DFT results

mBEEF run on rhombohedral Ag3Se3Sr (space group No. 148), B_i^0, 28-site supercell, all Δμ = 0 relative to the elemental phases (remark: doubtful: it includes the strain energy of another functional's geometry) finished: defect formation energy = -0.7 eV
rVV10 run on trigonal FGaS (space group No. 156), isolated sheet, 4L (remark: doubtful) finished: workfunction = 3.4 eV
AM05 run on cubic Mn4ScTi (space group No. 216), Ti_Sc^0, 24-site supercell, all Δμ = 0 relative to the elemental phases (remark: doubtful: it includes the strain energy of another functional's geometry) finished: defect formation energy = -0.2 eV
optB88-vdW run on orthorhombic NbV2W9 (space group No. 71) finished: density of states N(E) averaged over approximately EF ± 0.4 eV = 0.464 states/eV per atom